When AlB₅P₆ (P6̄2m) is calculated with PBE+D3 (remark: doubtful), the mh* (harmonic average over directions) is 0.387 m0. When BInN₂ (P3m1) is calculated with SCAN, the mh* (harmonic average over directions) is 0.402 m0. We ran DFT-PBE on O₆Sr₂TiZr (P4mm) and found that its static dielectric constant κ is 60. We ran DFT (r2SCAN) on PdIn3 (P63/mmc) and found that its volume per atom is 25 Å3/atom. We ran DFT-PBEsol on MgLi2P (Pnma) and found that its density of states within about 0.4 eV of the Fermi energy is 0.297 states/eV per atom and its highest zone-center phonon frequency of the computed cell is 429.8 1/cm. We ran PET-OMat-S (machine-learned potential) on CFeGaMn₂ (P4/mmm) and found that its bulk modulus B0 is 140 GPa. We ran PET-MAD-S 1.6 (machine-learned potential) on F₂PbS₂Si (Pmn2₁) (remark: doubtful: it includes the strain energy of another functional's geometry) and found that its heat of formation is -1.6 eV/atom. We ran PET-OMat-S+D3(BJ) (machine-learned potential) on rock-salt MgSe and found that its volume per atom is 20 Å3/atom. When ordered HgSe₀.₈Te₀.₂ (Imm2) is calculated with PBEsol+D3(BJ) (remark: doubtful: it includes the strain energy of another functional's geometry), the heat of formation is -0.1 eV/atom. When cubic perovskite AlO₃Y (Pm3̄m) is calculated with DFT-PBEsol, the bulk modulus B0 is 216 GPa. Experiment gives AlO3Y (Pnma) a bulk modulus of 192 GPa. We ran DFT (r2SCAN) on GeIn₂O₇Si (Cm) (remark: doubtful: it includes the strain energy of another functional's geometry) and found that its heat of formation is -2.2 eV/atom. We ran DFT-PBE on an atomically thin sheet of ordered GeS₀.₅Se₀.₅ (isotropic in-plane strain of +1%) (remark: doubtful: it relaxed to a cell whose proportions differ from the given one's by over 8%) and found that its electron affinity is 3.2 eV. We ran PET-OMat-S (machine-learned potential) on AsMn₃P₂Ru₃ (P6̄) and found that its heat of formation is -0.4 eV/atom. We ran DFT-PBEsol on CaO₆SrTi₂ (P4mm) and found that its heat of formation is -3.3 eV/atom. When CaF₈Ga₂H₂Sr (I4/mmm) (ε_biax = +2% in the (100) plane) is calculated with PBE0@PBE, the theoretical energy gap is 7.0 eV. When HfN₂W (P6̄m2) is calculated with DFT-PBE, the volume per atom is 11 Å3/atom.